First-principles data

Sn2GeSiO8 in C2, no. 5 | r2SCAN+D3(BJ)-ATM (remark: doubtful) | hole conductivity effective mass (directional harmonic mean) 4.345 mₑ
HfSnSi2O8 in P-1 | PBE | hole conductivity effective mass (directional harmonic mean) 1.752 mₑ | ΔE_mix vs. P21/c SnSiO4 and P21/c HfSiO4 2.894 meV per atom